DFT results

IrAg$_2$O$_4$ (space group P2/m, No. 10) by r2SCAN meta-GGA => net spin moment 0.12 μB per atom
AgSbN$_2$ (space group I$\bar{4}$2d, No. 122) by r2SCAN meta-GGA => modulus of rigidity 28 GPa, modulus of elasticity 79 GPa
orthorhombic Cr2Mo3O12 (space group Pbcn) by r2SCAN+U => modulus of rigidity 34 GPa, modulus of elasticity 81 GPa
Ga$_2$Ag$_2$TeS$_3$ (space group C2, No. 5) by r2SCAN+rVV10 => net spin moment 0.00 μB per atom
GaZnAsS (space group Pmn2$_1$, No. 31), (100) face by r2SCAN meta-GGA => surface energy σ 0.62 J/m^2
ZrGe$_2$O$_6$ (space group P4$_2$/mnm, No. 136) by r2SCAN meta-GGA => bulk modulus K 232 GPa
Ir$_3$Ni (space group I4/mmm, No. 139), isolated Mg impurity by r2SCAN meta-GGA => enthalpy of solution of Mg -0.71 eV, magnesium solution energy E$_{sol}$ at saturation 0.53 eV, Mg solute misfit volume ΔV 3.7 Å^3
MnTi$_3$ (space group Fm$\bar{3}$m, No. 225) by r2SCAN meta-GGA => E$_{form}$ -0.06 eV atom⁻¹
Ti2FeRu2Rh3B2 (space group Pbam), (310) surface by r2SCAN meta-GGA => H$_2$O adsorption energy (r2SCAN) -1.07 eV, NH$_3$ adsorption energy (r2SCAN) -1.31 eV, adsorption energy of H$_2$O relative to that of NH$_3$ at the r²SCAN level 0.238 eV
RhCu$_{16}$Y$_7$O$_{32}$ (space group C2, No. 5) by r2SCAN+U => crystallographic density D$_x$ 6.22 g/cm3, energy above the lowest-energy combination of other phases 37 meV per atom
GaV$_{23}$Sc$_4$Ge$_{24}$ (space group C2, No. 5) by r2SCAN meta-GGA => volume 15.1 Å^3/atom
La$_2$GeS (space group I4$_1$/amd, No. 141), (100) face by r2SCAN+rVV10 => surface energy σ 0.81 J/m^2